DFT results

Task: estimate the PBEsol+D3(BJ) result for Li$_\text{i}^{0}$ in Föppl-structure lithium peroxide (supercell of 32 atoms).
Answer: total spin moment m$_{s}$ of the cell 1 μB and largest on-site spin moment 0.433 μB

Q: What does PBE give for Ti$_\text{Nb}$ (site 2 of 2) in Nb$_{2}$LiNaO$_{6}$ (R3, no. 146) (1 out of 8) (remark: doubtful)?
A: The total spin moment m$_{s}$ of the cell is 0.361 μB and the largest on-site spin moment is 0.035 μB.

Q: What does LDA give for In$_\text{Mo}$ (next to 6 Se) in Mo$_{2}$W$_{2}$Se$_{7}$Te (P3m1, no. 156) (1 out of 6) (remark: doubtful)?
A: The total spin moment m$_{s}$ of the cell is 0.001 μB and the largest on-site spin moment is 0.001 μB.

Task: estimate the r2SCAN result for S$_\text{Br}$ (1-fold site) in titanium tetrabromide (C2/c, no. 15) (12.5% S substitution).
Answer: total spin moment m$_{s}$ of the cell 1 μB and largest on-site spin moment 0.305 μB

Q: What does SCAN give for C$_\text{N}$ in Li$_{5}$NCl$_{2}$ (R-3m, no. 166) (1 out of 4)?
A: The total spin moment m$_{s}$ of the cell is 1 μB and the largest on-site spin moment is 0.359 μB.

Q: What does PBE give for In substituting for Ge in β-Ge3N4 (P63/m) (1 in 12) (remark: doubtful)?
A: The total spin moment m$_{s}$ of the cell is 0.482 μB and the largest on-site spin moment is 0.092 μB.

Q: What does PBE give for V$_\text{Ga}^{0}$ (site 1 of 3) in a sheet of gallium(II) selenide (supercell of 36 atoms) (remark: doubtful)?
A: The total spin moment m$_{s}$ of the cell is 0.491 μB and the largest on-site spin moment is 0.189 μB.

Q: What does r2SCAN+rVV10 give for Cu substituting for Mn in H4FeMnO4 (P2/m) (1 in 4) (remark: not the ground state)?
A: The total spin moment m$_{s}$ of the cell is 32 μB and the largest on-site spin moment is 4.269 μB.